Cs<sub>2</sub>PtI<sub>2</sub>Br<sub>2</sub> in Pmm2 by HSE06 hybrid DFT => formation enthalpy -1.30 eV atom⁻¹
V<sub>4</sub>SiSe<sub>8</sub> in F-43m by r2SCAN meta-GGA => formation enthalpy -0.82 eV atom⁻¹
Zr3TaSi2 in Fmm2 by DFT (PBEsol) => formation enthalpy -0.78 eV atom⁻¹
intermetallic Ru<sub>3</sub>CuAl<sub>2</sub> in P-3m1 by TM (remark: doubtful: it includes the strain energy of another functional's geometry) => formation enthalpy -0.27 eV atom⁻¹
Zr3CP in Cmcm by DFT (PBEsol) => formation enthalpy -1.16 eV atom⁻¹
palladium copper antimonide Pd<sub>5</sub>Cu<sub>2</sub>Sb in I4/mmm by SevenNet-0 (machine-learned potential) (remark: doubtful: it relaxed to a cell whose proportions differ from the given one's by over 8%) => formation enthalpy -0.25 eV atom⁻¹
zirconium titanium nitride Zr<sub>5</sub>TiN<sub>6</sub> in P-6 by r2SCAN meta-GGA => formation enthalpy -1.63 eV atom⁻¹
Ba<sub>2</sub>MnB<sub>2</sub>O<sub>6</sub> in C2/m by r2SCAN+rVV10 (remark: not the ground state; doubtful: it includes the strain energy of another functional's geometry) => formation enthalpy -2.87 eV atom⁻¹